Computed values

r2SCAN+rVV10 predicts that Rb2SrPbSb2 [Ibam, no. 72] has a Pb–Sb nearest-neighbor distance of 3.25 Å, a Sr–Sb nearest-neighbor distance of 3.29 Å and a Rb–Sb nearest-neighbor distance of 3.70 Å.
DFT-r2SCAN gives NdPd2Si2 [I4/mmm, no. 139] a nearest-neighbour Si–Si distance of 2.38 Å, a Pd–Si nearest-neighbor distance of 2.47 Å and a Nd–Si nearest-neighbor distance of 3.21 Å.
DFT-r2SCAN predicts that Ba3NiZn3 [C2/m] has a Ni–Zn nearest-neighbor distance of 2.49 Å, a nearest-neighbour Zn–Zn distance of 2.89 Å and a Ba–Zn nearest-neighbor distance of 3.23 Å.
DFT-r2SCAN gives YPt4Al [Cmmm, no. 65] a Pt–Al nearest-neighbor distance of 2.56 Å and an Y–Pt nearest-neighbor distance of 2.92 Å.
r2SCAN+rVV10 predicts that Sr2LaInN [P4/mmm, no. 123] has a La–N nearest-neighbor distance of 2.46 Å, a Sr–N nearest-neighbor distance of 2.68 Å and a Sr–In nearest-neighbor distance of 3.64 Å.
DFT-r2SCAN predicts that RaTiSi3O9 [P-6c2] has a Si–O nearest-neighbor distance of 1.61 Å, a Ti–O nearest-neighbor distance of 1.95 Å and a Ra–O nearest-neighbor distance of 2.83 Å.
DFT-r2SCAN gives Sc2ZrAu6 [C2/m, no. 12] a Zr–Au nearest-neighbor distance of 2.86 Å, a nearest-neighbour Au–Au distance of 2.87 Å and a Sc–Au nearest-neighbor distance of 2.88 Å.
r2SCAN+U predicts that LiScVO4 [Imma] has a V–O nearest-neighbor distance of 1.88 Å, a Li–O nearest-neighbor distance of 1.98 Å and a Sc–O nearest-neighbor distance of 2.07 Å.
DFT-r2SCAN gives Mg3RhIn3 [P63/mmc, no. 194] a Rh–In nearest-neighbor distance of 2.76 Å and a Mg–Rh nearest-neighbor distance of 2.77 Å.
DFT-r2SCAN gives Li3AlSiO5 [Pna21, no. 33] a Si–O nearest-neighbor distance of 1.60 Å, an Al–O nearest-neighbor distance of 1.75 Å and a Li–O nearest-neighbor distance of 1.88 Å.
DFT-r2SCAN gives MnNiCuGa [F-43m] a Mn–Cu nearest-neighbor distance of 2.52 Å, a Mn–Ga nearest-neighbor distance of 2.52 Å and a Ni–Cu nearest-neighbor distance of 2.52 Å.
DFT-r2SCAN predicts that Sr2AmVO6 [Fm-3m] has a V–O nearest-neighbor distance of 1.90 Å, an Am–O nearest-neighbor distance of 2.20 Å and a Sr–O nearest-neighbor distance of 2.90 Å.